DFT results

At the DFT-LDA level, hexagonal Ba2CsI2P (P-6m2) (+1.12% shear strain between [0001] and [11-20]) shows a mean nearest-neighbour distance of 3.381 Å, a shortest P–neighbor distance in the first coordination shell of 3.154 Å and a first-shell P bond distance (max.) of 3.171 Å.